{"compound": "BaSi", "space_group": "Cmcm, #63", "system": "(001) facet, 4.1 Å film", "method": "MACE-MPA-0 (machine-learned potential)", "surface energy [J/m²]": 0.43}
{"compound": "AuCd", "space_group": "R-3m, #166", "system": "(11-20) facet, 6.0 Å film", "method": "optB88-vdW", "remark": "doubtful: it includes the strain energy of another functional's geometry", "surface energy [J/m²]": 0.75}
{"compound": "In3PAsSb", "space_group": "Imm2", "system": "(100) surface, 4.4 Å film", "method": "PBEsol", "surface energy [J/m²]": 0.45}
{"compound": "Nb3CN2", "space_group": "Immm, #71", "system": "(001) facet, 9.5 Å film", "method": "LDA (VWN)", "remark": "doubtful: it includes the strain energy of another functional's geometry", "surface energy [J/m²]": 2.27}
{"compound": "Pb3SSe2", "space_group": "P-3m1, #164", "system": "(11-20) facet, 8.7 Å film", "method": "PBE", "surface energy [J/m²]": 0.25}
{"compound": "GeSiO4", "space_group": "Cmmm, #65", "system": "(010) facet, 12.3 Å film", "method": "PBEsol", "surface energy [J/m²]": 1.10}
{"compound": "Sn3SeTe2", "space_group": "P-3m1, #164", "system": "(10-10) facet, 11.3 Å film", "method": "SevenNet-0 (machine-learned potential)", "surface energy [J/m²]": 0.21}
{"compound": "KO4Cl", "space_group": "Pnma", "system": "(001) surface, 7.3 Å film", "method": "PBEsol", "surface energy [J/m²]": 0.10}